DFT results

According to rVV10, In5GaP2Bi4 (C2) (remark: doubtful: it includes the strain energy of another functional's geometry) has a formation energy of 0.0 eV/atom.
According to r²SCAN+rVV10, Ge2SSe (I-42d) has a formation energy of 0.1 eV/atom.
According to DFT-PBEsol, TiRu7 (Fm-3m) has a formation energy of -0.1 eV/atom.
At the hybrid DFT (HSE06) level, TaSi (I41md) shows a formation energy of -0.2 eV/atom.
According to r²SCAN+D3(BJ), Zn2Si (Fm-3m) has a formation energy of 0.1 eV/atom.
According to AM05, SrCa3Se8 (P2) has a formation energy of -1.3 eV/atom.
At the DFT (LDA) level, AsSeCl (P21/m) shows a formation energy of -0.5 eV/atom.
According to PET-MAD-S 1.6 (machine-learned potential), LuRhPtAu (Pmmm) has a formation energy of -0.9 eV/atom.
At the SevenNet-l3i5 (machine-learned potential) level, Sr2Cu2SSeF2 (P4mm) shows a formation energy of -2.1 eV/atom.
According to vdW-DF2, Ta2WNbP4 (P-6m2) has a formation energy of -0.6 eV/atom.
According to DFT (r2SCAN), TaW5Nb2 (I4/mmm) has a formation energy of -0.1 eV/atom.
According to DFT (r2SCAN), Sn4SiGe3 (R3m) has a formation energy of 0.1 eV/atom.
At the DFT (LDA) level, InAl2NP2 (Imm2) shows a formation energy of -0.6 eV/atom.
At the hybrid DFT (HSE06) level, CdGa2SiAs4 (I-42m) shows a formation energy of -0.3 eV/atom.
According to r²SCAN+D3(BJ)-ATM+SOC, PdInAgCu (P4mm) has a formation energy of -0.1 eV/atom.
According to DFT-PBEsol, stannite CuZn2InS4 (I-42m) has a formation energy of -0.7 eV/atom.